First-principles data

| compound | space group | method | 5p orbital population per Cs atom (occupied states) | mean energy of the filled cesium 5p states measured from the valence band edge [eV] | 5d orbital population per Lu atom (occupied states) | mean energy of the filled lutetium 5d states measured from the valence band edge [eV] | 4f orbital population per Lu atom (occupied states) | mean energy of the filled lutetium 4f states measured from the valence band edge [eV] |
|---|---|---|---|---|---|---|---|---|
| CsLuP2O7 | P21/c, no. 14 | r²SCAN | 6.0 | -6.02 | 1.2 | -3.50 | 14 | -1.33 |